compound & space group & case & functional & remark & result \\
\hline
cyclo[C(C(C)(CH$_3$))CHCHC(CH$_2$)CHCH](ads) + O(ads) → cyclo[C(C(C)(CH$_3$))CHCC(CH$_2$)CHCH](ads) + OH(ads) on Ru(0001) & - & - & harmonic transition-state theory on RPBE//rev-vdW-DF2 & - & lg(k$_f$/s⁻¹) at 200 °C, site-normalised, unit coverages -5.4; lg(k$_f$/s⁻¹) at 300 °C, site-normalised, unit coverages -2.1; lg(k$_f$/s⁻¹) at 400 °C, site-normalised, unit coverages 0.2; log10 of the backward rate constant in site⁻¹ s⁻¹ at 300 °C and unit coverages 6.4 \\
gas-phase reaction InMe3 + H2O → InMe2(OH) + CH4 & - & - & transition-state theory on r²SCAN-D4//PBE0-D3(BJ) & not checked against measurements; the barrier from the reactants' complex may be much higher & common logarithm of the pseudo-unimolecular rate constant in s⁻¹ at 200 °C with the co-reactant at 100 Pa 0.6; common logarithm of the pseudo-unimolecular rate constant in s⁻¹ at 300 °C with the co-reactant at 100 Pa 1.0; common logarithm of the pseudo-unimolecular rate constant in s⁻¹ at 400 °C with the co-reactant at 100 Pa 1.3 \\
gaseous Co(MeCp)(CO)2⁺ & - & cation of: dicarbonyl(methylcyclopentadienyl)cobalt & ωB97M-V//ωB97X-D3(BJ) & - & 2S+1 (ground state) 2 \\
H_i defect in amorphous In-Ga oxide, cation ratio In:Ga = 1:2 & - & Fermi level at the conduction band minimum, against ½H2 & r²SCAN & a learned potential made the glass; not checked against measurements & σ$_{Ef}$ at the most stable site, over samples, q = +1 0.12 eV; σ(E$_f$) across samples (lowest-energy site, q = -1, only the hydride for q = -1) 0.14 eV \\
polar orthorhombic (Pca21) HfO2 with Ti on 6.25% of the cation sites & - & (111) film at +1% biaxial strain, one quasi-random Hf30Ti2O64 cell, uniform polarization reversal with oxygen crossing the cation planes, through Pbcm & r²SCAN+rVV10 & not checked against measurements & ferroelectric switching barrier 164.6 meV per formula unit; total energy change on polarization reversal with the dopant configuration frozen 1.9 meV per formula unit; c-axis spontaneous polarization, half the polarization change on switching 71.0 μC/cm2; out-of-plane spontaneous polarization 41.0 μC/cm2 \\
Cr adatom on Ir(111) & - & - & r²SCAN+rVV10 & this method missed its lab check on barriers & adatom migration barrier for hopping in the most favorable direction 0.170 eV \\
amorphous Al$_2$O$_3$ surface bearing 7.2 OH groups per nm² & - & reaction SiMe3Cl → SiMe3* + Cl* (SiMe3Cl = chlorotrimethylsilane), 1.11 nm² cell, gas at 10 Pa & transition-state theory on HSE06-D3(BJ)//r²SCAN+rVV10 & r2SCAN+rVV10 missed its lab check on sticking probabilities; one patch of a glass that a learned potential made; the slab has a lower form; with estimated vibrations & log10[k(250 °C)/s⁻¹] for the adsorbed precursor state reacting -0.8 \\
gaseous AlMe2(OSiMe3) & - & name: dimethyl(trimethylsiloxo)aluminium & PBE0-D3(BJ)//ωB97X-D3(BJ) & not checked against measurements & vertical ionisation energy (VIE) 9.11 eV; IE_ad 8.76 eV \\
ionization equilibrium [VOF$_4$(H$_2$O)]⁻ ⇌ H⁺ + [VOF$_4$(OH)]²⁻ in water & - & - & PBE0-D3(BJ)/SMD//B3LYP-D4 with 12 explicit outer waters & the same calculation in ωB97M-V/SMD missed its lab check; the method's mean absolute error on like measurements is 2.2 log units & acidity constant pK_a at 25 °C 6.9 \\
amorphous InGaZnO4 & - & O atom (bonded to 1 Ga and 2 Zn; 2.84 Å from the defect) at interstitial H (charge -1; as H on metal; nearest metals Ga at 1.6 Å, In at 2.1 Å, In at 2.7 Å, Zn at 3.3 Å and In at 3.4 Å) & LAK on r²SCAN geometries & such values missed their lab check; a learned potential made the glass; usually not the lowest form at this charge & NQCC C_Q for ¹⁷O 4.93 MHz \\
gallium nitride (GaN) & - & Ag in an interstitial position, in its lowest form at each charge & DD-r²SCAN & not checked against measurements & relaxation volume at charge +2, Fermi level at the top of the valence band 20.1 Å³; relaxation volume in charge state +2 with the Fermi level at the conduction band minimum 32.2 Å³; change in formation energy per unit tensile biaxial strain in the (001) plane for charge state +2 with the Fermi level at the valence band maximum -402 meV/%; rate of change of the formation energy with uniaxial-stress tensile strain along [100], q = +2, Fermi energy at the valence band edge, lowest value over orientations -139 meV/%; formation energy change per unit tensile strain under [100] uniaxial stress, highest value over orientations, q = +2, E$_F$ at the valence band maximum -127 meV/% \\
acac adsorbed on Ru/Si-terminated CsCl-type RuSi(110) & - & acac: acetylacetonate & optB88-vdW//rev-vdW-DF2 & the same calculation in rev-vdW-DF2 missed its lab check & formation energy (gas-phase references: CH$_4$, H$_2$O, H$_2$) 4.33 eV \\
gas-phase reaction Ti(NMe2)(OiPr)3 → Ti(OiPr)3 + NMe2 & - & - & PBE0-D3(BJ) & - & Ti-L bond length in the reactant (L = leaving ligand, bound through N) 1.888 Å; total WMBO to the leaving ligand 1.00; inverse compliance constant of the breaking bond 328 N/m; QTAIM charge of the leaving ligand in the reactant -0.49 e; electronic dissociation energy to unrelaxed fragments 344 kJ/mol \\
otherwise hydrogen-saturated 2×1 silicon (001) surface & - & band of the Si-Cl stretch of Cl bonded to Si (mixed with the motion of the slab's own bonds; 2 modes per cell) at the reacting site after the step SiH2Cl2(g) → SiH2Cl* + Cl* (at the two atoms of one dimer (bare Si and bare Si)), 2.4 nm² cell & GGA-PBEsol & the product may have lower forms & mean harmonic wavenumber weighted by IR intensity 528 cm-1 \\
self-trapped holes (a peroxide at charge +2) in amorphous In-Ga oxide (In:Ga = 2:1) & - & mean over sites at the top of the valence band & HSE & a learned potential made the glass; not checked against measurements, and a related check on crystals missed & E$_{CBM}$ - E(2+/0) 1.28 eV; E(2+/0) - E$_{VBM}$ 1.16 eV \\
an O vacancy with added N near the interface of amorphous SiO2 on amorphous InGaZnO4 & - & 1.2 Å into the amorphous InGaZnO4 from interface 2 & HSE & one site in one model; one charge is only metastable; the glass itself may hold the carrier; includes a wider rearrangement of the stack; this method missed its lab check & (+3/+2) charge transition level above the a-InGaZnO$_4$ VBM -0.06 eV \\
ordered Hf$_{0.5}$Zr$_{0.5}$O$_2$ & Pc & H in an interstitial position neighboring Sc on the Hf site, polar orthorhombic phase, Hf and Zr in alternate (001) planes, charge -2, C1 symmetry, local vibrational mode: the highest of 3 & PBEsol at r²SCAN's lattice & - & mode frequency (harmonic) 1487 cm-1 \\
amorphous HfO2 with 6.7 OH per nm² & - & reaction Ta(NMe2)5 → Ta(NMe2)4* + NMe2* (with one of the surface's OH pulled off it and onto the Ta, so that the unit has no bond to the surface; Ta(NMe2)5 = pentakis(dimethylamido)tantalum), 1.19 nm² cell & optB88-vdW//r²SCAN+rVV10 & not checked against measurements; a product has no bond to the surface, and might desorb; one patch of a glass that a learned potential made & energy of the adsorbed products relative to the separated reactants -1.11 eV \\
4H-silicon carbide & - & Cu on the Si site, in its lowest form at each charge & r²SCAN & not checked against measurements & E(0/-) - E$_{VBM}$ 0.97 eV; pressure coefficient of ε(0/-1) − E$_V$ 3 meV/GPa; d(E$_C$ − E$_T$)/dp, 0/-1 level 0 meV/GPa \\
aqueous conversion of [Fe(C2H6O7P2)(H2O)4] (octahedral, quintet, ligand bound by 2 phosphoryl O, protonated at alcohol O and phosphoryl O ×2) to [Fe(C2H6O7P2)(H2O)3] (octahedral, quintet, ligand bound by 1 alcohol OH and 2 phosphoryl O, protonated at coordinated alcohol O and phosphoryl O ×2) & - & balanced by liquid water; ligand, in any protonation state: 1-hydroxyethane-1,1-diphosphonate & LC-ωPBE-D3(BJ)/SMD//B3LYP-D4 with no outer waters & not checked against measurements & ΔG⦵ at 25 °C 0.1 kJ/mol \\
reaction H2* + Cl* → HCl* + H* on Si-terminated TiSi(210) (axes b < c < a) & - & - & harmonic transition-state theory on optB88-vdW//rev-vdW-DF2 & the same calculation in rev-vdW-DF2 missed its lab check on barriers & lg(k$_f$/s⁻¹) at 200 °C, site-normalised, unit coverages -2.0; lg(k$_f$/s⁻¹) at 300 °C, site-normalised, unit coverages 0.5; lg(k$_f$/s⁻¹) at 400 °C, site-normalised, unit coverages 2.2; log10 of the backward rate constant in site⁻¹ s⁻¹ at 300 °C and unit coverages 10.6 \\
HMe-amd adsorbed on Si-terminated MnP-type RhSi(011) (axes b < a < c) & - & HMe-amd: N,N'-dimethylacetamidine & detailed balance with unit sticking on RPBE//rev-vdW-DF2 & the same calculation in rev-vdW-DF2 missed its lab check on binding energies & log10 of the desorption rate constant in s⁻¹ at 200 °C 7.5; log10 of the desorption rate constant in s⁻¹ at 300 °C 9.2; log10 of the desorption rate constant in s⁻¹ at 400 °C 10.4 \\
gas-phase dissociative electron attachment e⁻ + TiMeF3 → TiMeF2⁻ + F & - & - & r²SCAN-D4//ωB97X-D3(BJ) & not checked against measurements; a ground state's spin is unsure & minimum energy thermochemically required for the reaction at 0 K 5.56 eV \\
gas-phase reaction InH2(NiPr2) → InH2 + NiPr2 & - & - & r²SCAN-D4//PBE0-D3(BJ) & not checked against measurements & bond dissociation enthalpy, ΔH_298 236.9 kJ/mol \\